Calculated properties

| compound | space group | theory | result |
|---|---|---|---|
| Ti3Al (0001) on CrB (021) | - | r2SCAN+rVV10 | interfacial work of separation 7.20 J/m²; minimum interfacial distance 2.18 angstrom; contact potential difference (CPD) -1.01 eV |
| Fm-3m Ir2P(100) on Fm-3m Pt(100) | - | r2SCAN+rVV10 | interfacial work of separation 5.61 J/m²; minimum interfacial distance 2.75 angstrom; contact potential difference (CPD) -0.687 eV |
| Fddd Sc2Te3(001) on P3221 SiO2(01-11) | - | r2SCAN+rVV10 | minimum interfacial distance 1.90 angstrom |
| PdCoO2 (0001) on Cr2O3 (0001) | - | r2SCAN+rVV10 | minimum interfacial distance 2.21 angstrom; interface dipole potential step ΔV 0.976 eV |
| SrNi2As2 | No. 139 | r2SCAN+rVV10 | density 6.60 g cm⁻³; formation energy with respect to competing phases -8 meV atom⁻¹; E_coh per atom 4.32 eV atom⁻¹; DOS(EF) 0.63 per eV per atom |
| PtS (110) on NiFe2O4 (011) [spinel (111)] | - | r2SCAN+rVV10 | interfacial work of separation 1.65 J/m²; minimum interfacial distance 2.09 angstrom; interface dipole potential step ΔV -0.00842 eV |
| TiH2 (101) on Al (110) | - | r2SCAN+rVV10 | interfacial work of separation 1.59 J/m²; minimum interfacial distance 1.84 angstrom; contact potential difference (CPD) -0.0796 eV |
| Fd-3m LaPt2(110) on P42/mnm RuO2(100) | - | r2SCAN+rVV10 | interfacial work of separation 3.25 J/m²; minimum interfacial distance 2.16 angstrom; contact potential difference (CPD) -3.16 eV |